Computed values

Within DFT-HSE06, the orthorhombic TlAgTe (100) surface [Pnma, No. 62] (outermost layer Te, subsurface Ag, from the bulk band edges) is found to have an ionization potential of 5.24 eV. Within DFT-HSE06, the triclinic Cu3Cr4(PO4)6 (001) surface [P-1, No. 2] (outermost layer a half-occupied layer of O, subsurface Cr, from the bulk band edges) is found to have an ionization potential of 7.51 eV. Within r²SCAN+rVV10, the CuPt-ordered In2AsP (11-20) surface (outermost layer In2AsP, subsurface In2AsP, from the bulk band edges) is found to have an ionization potential of 5.15 eV. The (110) surface of FeAlF5 [Immm] (ending in half a plane of F over F and FeAlF2, from the bulk band edges) was studied in r²SCAN+U, where its ionization potential equals 6.60 eV. the monoclinic Na4Fe2O5 (001) surface [P21/c, No. 14] (outermost layer 2 Na, subsurface 2 O, from the bulk band edges) was studied in r²SCAN+U, where its ionization potential equals 3.98 eV. the monoclinic CaSb2F8 (110) surface [C2/m, No. 12] (outermost layer F, subsurface F and Sb, from the bulk band edges) was studied in DFT-HSE06, where its ionization potential equals 7.00 eV. The (310) surface of HfVO4 [I41md] (ending in O over O and HfV, from the bulk band edges) was studied in r²SCAN+U, where its ionization potential equals 6.02 eV. the tetragonal HgBeS2 (102) surface [I-42d, No. 122] (outermost layer S, subsurface Hg2Be2S2, from the bulk band edges) was studied in DFT-r2SCAN, where its ionization potential equals 6.26 eV. Within DFT-r2SCAN, the zircon-type hafnium silicate (100) surface (outermost layer O, subsurface HfSiO2, from the bulk band edges) is found to have an ionization potential of 8.29 eV. the orthorhombic Ba6Mg7F26 (123) surface [Immm, No. 71] (outermost layer a half-occupied layer of F, subsurface F, 2 F, F, a half-occupied layer of F and MgF5, from the bulk band edges) was studied in DFT-r2SCAN, where its ionization potential equals 8.60 eV. Within DFT-r2SCAN, the tetragonal Sr2Cu2CoO2Se2 (101) surface [I4/mmm, No. 139] (outermost layer a half-occupied layer of Sr, subsurface Cu, from the bulk band edges) is found to have an ionization potential of 3.34 eV. Within DFT-HSE06, the (11-20) surface of Cd2TeSe [R3m] (ending in Cd2TeSe over Cd2TeSe, from the bulk band edges) is found to have an ionization potential of 5.70 eV. the tetragonal magnesium cobalt hydride (201) surface (outermost layer 2 H (out of CoH4), subsurface a half-occupied layer of Mg2H2, CoH2 (out of CoH4) and 2 Mg, from the bulk band edges) was studied in DFT-HSE06, where its ionization potential equals 3.96 eV. Within r²SCAN+rVV10, the tetragonal Cd4Te2SeS (001) surface [I-42m, No. 121] (outermost layer a half-occupied layer of Cd, subsurface SeS, from the bulk band edges) is found to have an ionization potential of 5.52 eV. Within r²SCAN+U, the (010) surface of MnV2O6 [C2/c] (ending in 2 O over MnV2, from the bulk band edges) is found to have an ionization potential of 7.39 eV. the rhombohedral Mn3WO6 (02-21) surface [R-3, No. 148] (outermost layer O, subsurface W, from the bulk band edges) was studied in r²SCAN+U, where its ionization potential equals 5.21 eV. the monoclinic La4N2Se2S (001) surface [C2/m, No. 12] (outermost layer Se, subsurface La, from the bulk band edges) was studied in DFT-r2SCAN, where its ionization potential equals 5.31 eV. the α-alumina (0001) surface (outermost layer Al, subsurface 3 O, from the bulk band edges) was studied in DFT-r2SCAN, where its ionization potential equals 6.69 eV. Within DFT-HSE06, the triclinic CoMnV4O12 (01-1) surface [P1, No. 1] (outermost layer 2 O, subsurface CoV2, from the bulk band edges) is found to have an ionization potential of 8.20 eV. the monoclinic MgZn7O8 (010) surface [Cm, No. 8] (outermost layer MgZn3O4, subsurface Zn4O4, from the bulk band edges) was studied in DFT-r2SCAN, where its ionization potential equals 5.91 eV. the rhombohedral Cs3Zr7BCl20 (10-11) surface [R-3c, No. 167] (outermost layer Cl (out of ZrCl3), subsurface 2 Cl (out of ZrCl4), ZrCl (out of ZrCl3), Cl, Zr, Cl, 2 Cl and Zr, from the bulk band edges) was studied in DFT-HSE06, where its ionization potential equals 5.28 eV. Within r²SCAN+rVV10, the monoclinic KHgSbS3 (001) surface [C2/c, No. 15] (outermost layer K, subsurface Sb, from the bulk band edges) is found to have an ionization potential of 4.48 eV. Within DFT-r2SCAN, the monoclinic KHTeOF4 (001) surface [P21, No. 4] (outermost layer F, subsurface TeF, from the bulk band edges) is found to have an ionization potential of 7.69 eV. Within DFT-r2SCAN, the tetragonal Ag2AlBO4 (100) surface [I-4, No. 82] (outermost layer O, subsurface O, from the bulk band edges) is found to have an ionization potential of 5.84 eV.